[HSE06] AsF6K (C2/m), (001) surface, slab thickness = 12.6 Å: surface energy = 0.05 J/m2
[MS0] MoNbPd4 (Pmmm), (110) surface, slab thickness = 9.0 Å (remark: doubtful: it includes the strain energy of another functional's geometry): surface energy = 2.03 J/m2
[HSE06] BNbO4 (F-43m), (110) surface, slab thickness = 5.4 Å: surface energy = 2.19 J/m2
[mBEEF] C5Zr6 (C2/m), (110) surface, slab thickness = 14.2 Å (remark: doubtful: it includes the strain energy of another functional's geometry): surface energy = 2.32 J/m2
[r2SCAN] IrPTe (Pmn2_1), (010) surface, slab thickness = 9.8 Å: surface energy = 1.31 J/m2
[vdW-DF3-opt2] Ag2GeSSe2 (Cmc2_1), (100) surface, slab thickness = 18.2 Å (remark: doubtful: it includes the strain energy of another functional's geometry): surface energy = 0.22 J/m2
[r2SCAN] AgF5K (C2/m), (100) surface, slab thickness = 12.7 Å: surface energy = 0.15 J/m2
[r2SCAN+rVV10] Ni3Ti5 (P4/mmm), (110) surface, slab thickness = 6.3 Å: surface energy = 2.25 J/m2
[PET-OMat-S (machine-learned potential)] NiPtBi2 (P-3m1), (11-20) surface, 10.7 Å film: surface energy = 0.62 J/m2
[rMS-RPBEl] SrCuInSe3 (P21/m), (010) surface, 10.1 Å film (remark: doubtful: it includes the strain energy of another functional's geometry): surface energy = 0.30 J/m2
[HSE06] Mn3Cu4Ge2 (P-62m), (10-10) surface, 12.0 Å film (remark: doubtful: it includes the strain energy of another functional's geometry): surface energy = 1.00 J/m2
[LDA] Al3AsBP3 (Pmm2), (010) surface, slab thickness = 9.3 Å (remark: doubtful: it includes the strain energy of another functional's geometry): surface energy = 1.01 J/m2
[PBEsol] ZrNbMn2 (Fm-3m), (110) surface, 6.5 Å film: surface energy = 2.46 J/m2
[r2SCAN+D4] Se2TeZn3 (Cc), (010) surface, slab thickness = 18.4 Å: surface energy = 0.45 J/m2
[LDA] YBiO3 (R-3), (10-11) surface, 9.8 Å film (remark: doubtful: it includes the strain energy of another functional's geometry): surface energy = 0.92 J/m2
[HSE06] BiCsGaH (P3m1), (11-20) surface, slab thickness = 9.1 Å (remark: doubtful: it includes the strain energy of another functional's geometry): surface energy = 0.28 J/m2
[r2SCAN] Ga2SnTe (I-42d), (110) surface, 8.7 Å film: surface energy = 0.50 J/m2
[optPBE-vdW] CeCu2LiP2 (P-3m1), (11-20) surface, slab thickness = 7.9 Å (remark: doubtful: it includes the strain energy of another functional's geometry): surface energy = 1.17 J/m2
[PBEsol] Br4CaLi2 (C2/m), (110) surface, slab thickness = 8.1 Å: surface energy = 0.23 J/m2
[r2SCAN] HfIn4Pd5 (P4/mmm), (110) surface, slab thickness = 9.4 Å: surface energy = 0.97 J/m2
[LDA] Cs2HgSnTe4 (I-42m), (100) surface, slab thickness = 4.5 Å (remark: doubtful: it includes the strain energy of another functional's geometry): surface energy = 0.28 J/m2
[MACE-MPA-0 (machine-learned potential)] CGa2Mn2Sc2 (C2/m), (010) surface, slab thickness = 6.6 Å: surface energy = 1.67 J/m2
[r2SCAN] Hg3Te5Zn2 (C2), (100) surface, slab thickness = 15.0 Å: surface energy = 0.41 J/m2
[r2SCAN] BaO6RhTa (P312), (11-20) surface, slab thickness = 5.3 Å: surface energy = 0.73 J/m2
[HISS] Co3Fe5 (I4/mmm), (100) surface, slab thickness = 4.0 Å (remark: doubtful: it includes the strain energy of another functional's geometry): surface energy = 2.24 J/m2
[HSE03] AgScZn2 (F-43m), (110) surface, slab thickness = 4.5 Å (remark: doubtful: it includes the strain energy of another functional's geometry): surface energy = 1.03 J/m2
[r2SCAN] Pb4Se2SnTe3 (C2/m), (010) surface, slab thickness = 8.9 Å: surface energy = 0.24 J/m2
[PBEsol] C3HfSi2 (Imm2), (100) surface, slab thickness = 4.8 Å: surface energy = 2.28 J/m2
[optB88-vdW] Fe2Ni7 (P-31m), (0001) surface, slab thickness = 12.0 Å (remark: doubtful: it includes the strain energy of another functional's geometry): surface energy = 2.32 J/m2
[optPBE-vdW] BaCaSn (Pnma), (001) surface, slab thickness = 19.1 Å (remark: doubtful: it includes the strain energy of another functional's geometry): surface energy = 0.63 J/m2
[HSE06] BaPtZn3 (I4mm), (100) surface, slab thickness = 6.6 Å (remark: doubtful: it includes the strain energy of another functional's geometry): surface energy = 0.68 J/m2
[PET-OMAD-S (machine-learned potential)] Ag2GeS4Sb (Pmn2_1), (110) surface, slab thickness = 10.3 Å: surface energy = 0.09 J/m2